Crystal; Symmetry; Case; Theory; Remark; Result
CsRbTe; P4/nmm; -3% biaxial strain in the (001) plane; DFT-PBEsol; -; "strain energy per atom 6.396 meV atom⁻¹; average in-plane stress (tensile positive) -0.638 GPa"
TiAg3; P63/mmc; +2% biaxial strain in (0001), no Poisson relaxation; DFT (r2SCAN); doubtful; "strain energy per atom 10.14 meV atom⁻¹; average in-plane stress (tensile positive) 4.276 GPa"
BeCdGeS3O; P1; (010) in-plane biaxial strain of -2%; DFT (r2SCAN); -; "strain energy per atom 5.471 meV atom⁻¹; average in-plane stress (tensile positive) -2.370 GPa"
WZrS2Se2; P3m1; +1.6% biaxial strain in (0001), no Poisson relaxation; GFN1-xTB (tight binding); doubtful: it relaxed to a cell whose proportions differ from the given one's by over 8%; "strain energy per atom 5.793 meV atom⁻¹; average in-plane stress (tensile positive) 2.792 GPa"
low cristobalite (SiO2); -; uniaxial ε_[001] = +3%, ε⊥ = 0; DFT (r2SCAN); -; "strain energy per atom 1.896 meV atom⁻¹; stress along the uniaxial loading direction (positive for tension) 1.390 GPa"
ScNiAs; F-43m; -1.5% biaxial strain in (001), no Poisson relaxation; AM05; -; "strain energy per atom 7.394 meV atom⁻¹; average in-plane stress (tensile positive) -5.093 GPa"
LaH2I; P-3m1; [11-20]–[0001] shear strain: +3.6%; r2SCAN+D3(BJ); -; "strain energy per atom 0.654 meV atom⁻¹; shear stress σs 0.272 GPa"
Ba4PoTe3; Pm-3m; +2.4% biaxial strain in the (001) plane, other dimensions held; PET-MAD-S 1.6 (machine-learned potential); -; "strain energy per atom 11.81 meV atom⁻¹; average in-plane stress (tensile positive) 1.662 GPa"